We ran r2SCAN meta-GGA on CsAlSe2 (space group C2/c) (remark: without LO-TO splitting) and found that its ω_max(Γ) is 441 cm^-1.